DFT results

Compound & Space group & Method & Result & measured \\
\hline
orthorhombic RhY & Cmcm & DFT (r2SCAN) & resistivity × MFP, worst axis 81.0 ×10⁻¹⁶ Ω m² & - \\
tetragonal ZnPt$_{6}$Ni$_{2}$ & P4$_{2}$/mnm & DFT (r2SCAN) & mean Bader effective charge Q$_{B}$ of Ni 0.46 e; mean Bader effective charge Q$_{B}$ of Pt -0.28 e; mean Bader effective charge Q$_{B}$ of Zn 0.74 e & - \\
monoclinic CsH$_{5}$P$_{2}$O$_{8}$ & P2$_{1}$/c & DFT (r2SCAN) & hole eff. mass (c direction) 19 m₀; hole effective mass along the b axis 24 m₀ & - \\
Y3Ag & Pnma & DFT (r2SCAN) & CIELAB lightness 80; redness (a*) -1; CIELAB yellow-blue coordinate b* 1; CIELAB chroma C* 2 & - \\
tetragonal RhMnLaP$_{2}$ & I$\bar{4}$m2 & DFT (r2SCAN) & nearest-neighbour Mn–P distance 2.38 Å; nearest-neighbour Rh–P distance 2.38 Å; nearest-neighbour La–P distance 3.19 Å & - \\
orthorhombic TeSe & Fddd & r²SCAN+rVV10 shifted to the HSE06 gap & refractive index along the a axis at 589 nm 2.87; refractive index at 589 nm for light polarized along b 3.49; refractive index n$_{c}$ at 589 nm 2.78 & TeSe (phase not stated): refractive index 2.8 (film, at 550 nm) \\
Li10N3I & P-6m2 & hybrid DFT (HSE06) & calculated bandgap 2.44 eV & - \\
trigonal RuBaTeO$_{6}$ & P312 & DFT (r2SCAN) & shear modulus μ 39.3 GPa; elastic modulus 104 GPa; Poisson's ratio ν 0.32; D$_{calc}$ 5.53 g/cm³; B 89.3 GPa; Ranganathan–Ostoja-Starzewski anisotropy index 1.3 & - \\
orthorhombic RhNiCoNb & Pmmm & DFT (r2SCAN) & number of 4d electrons per niobium atom in filled states 4.2; occupied Nb 4d band centre relative to E$_{F}$ -3.59 eV; number of 3d electrons per cobalt atom in filled states 7.8; occupied Co 3d band centre relative to E$_{F}$ -2.21 eV; number of 3d electrons per nickel atom in filled states 8.8; occupied Ni 3d band centre relative to E$_{F}$ -2.36 eV & - \\
Mg2PdCu2 & R-3m & DFT (r2SCAN) & K$_{0}$ 93 GPa & - \\
HfPdAl2 & P4/mmm & DFT (r2SCAN) & volume per atom 16.3 Å³/atom & - \\
orthorhombic RhTi$_{3}$ & Immm & DFT (r2SCAN) & K$_{0}$ 152 GPa & - \\
monoclinic Zn$_{2}$Pd$_{4}$Ba$_{3}$ & C2/m & DFT (r2SCAN) & CIELAB lightness 72; redness (a*) 3; CIELAB yellow-blue coordinate b* 0.00; CIELAB chroma C* 3 & - \\
tetragonal GaNiFe$_{2}$ & I4/mmm & DFT (r2SCAN) & spectral width of the indefinite-permittivity range 0.00 eV; interband ε$_{2}$ averaged over 800–2500 nm 28 & - \\
triclinic AlRaSi$_{5}$O$_{2}$N$_{7}$ & P1 & r²SCAN+SOC & spin splitting ΔE$_{VB}$ 0.00 meV; conduction-band spin splitting 2 meV; spin-splitting parameter α of the conduction band 0.13 eV Å & - \\
tetragonal Mn$_{4}$V$_{5}$Ti & P4/mmm & DFT (r2SCAN) & nearest-neighbour V–Mn distance 2.57 Å; nearest-neighbour Ti–V distance 2.72 Å & - \\